DFT results

Calculations on Co3MoGeSi3 [#146] with DFT-LDA yield a density of states N(E) averaged over approximately E_F ± 0.2 eV of 0.724 states/eV per atom.
Calculations on InCuAg [#156] with DFT-LDA yield a density of states N(E) averaged over approximately E_F ± 0.2 eV of 0.225 states/eV per atom.